Benchmark for Ge4As2Te7 (R-3m)

Density: calculated: r2SCAN+rVV10 6.3 g/cm³; r2SCAN+D4 6.27 g/cm³ | experiment: 6.3 g/cm³ (trigonal, X-ray density)